DFT results

| crystal | symmetry | functional | isotropic aggregate V_P [km s⁻¹] | shear sound speed (polycrystalline) [km s⁻¹] | elastic-constant Debye temperature T_D [K] |
|---|---|---|---|---|---|
| Ti6LiZn2Sn3 | #12 | DFT-r2SCAN | 5.461 | 3.099 | 397.7 |
| NbRuP | #216 | PET-MAD-S 1.6 (machine-learned potential) | 6.121 | 3.135 | 406.6 |
| Ta4Nb2Mo5W | #139 | DFT-PBEsol | 5.195 | 2.543 | 335.2 |
| BaSr2Zn | I4/mmm | DFT-PBEsol | 2.883 | 1.738 | 165.7 |
| Ti4Ta4CrMo | P-1 | DFT-PBEsol | 4.744 | 2.261 | 299.2 |
| YScSeS | #8 | DFT-PBEsol | 5.808 | 3.343 | 406.0 |
| Ba2AgAs | Fm-3m | MACE-MPA-0 (machine-learned potential) | 2.792 | 1.518 | 155.7 |
| Sn4Pb2SiC | #82 | DFT (LDA) | 3.779 | 2.150 | 239.0 |
| SrCuIn | #12 | DFT-PBEsol | 3.139 | 1.626 | 186.7 |
| Zr2FeRh | #123 | DFT-PBEsol | 5.193 | 2.349 | 310.7 |
| Cd2MgZn3S2Se4 | #1 | DFT-PBEsol | 4.308 | 2.127 | 247.7 |
| Ba3La | #225 | PET-OMat-S (machine-learned potential) | 2.311 | 1.216 | 106.4 |
| InAlGaAs2Sb | #8 | DFT-PBEsol | 4.370 | 2.424 | 269.4 |
| Ba2Sr2SbBr5 | #71 | DFT-PBEsol | 3.034 | 1.659 | 164.9 |
| ScHf2Zr2 | #12 | DFT-PBEsol | 4.023 | 2.093 | 248.9 |
| NiTeSe | #31 | DFT-PBEsol | 4.320 | 2.060 | 256.3 |
| TiV3CN3 | #221 | SevenNet-l3i5 (machine-learned potential) | 8.251 | 3.869 | 625.7 |
| V2Ni4Al3Ga3 | I4/mmm | DFT-PBEsol | 6.181 | 3.234 | 465.2 |
| RbVSe2 | #119 | DFT-PBEsol | 3.427 | 1.842 | 203.2 |
| NbMoAl | #74 | DFT-PBEsol | 6.357 | 3.304 | 435.9 |
| ordered Zn0.5Cd0.5SiP1.5As0.5 | #1 | DFT-HSE06 | 6.036 | 3.438 | 413.8 |
| PdNiIn2 | #225 | MACE-MPA-0 (machine-learned potential) | 3.957 | 1.674 | 219.9 |
| NaCd2GaSe2S2 | #42 | DFT-PBEsol | 3.774 | 1.762 | 200.8 |
| Li3OI | Pm-3m | PET-MAD-S 1.6 (machine-learned potential) | 4.719 | 2.724 | 372.4 |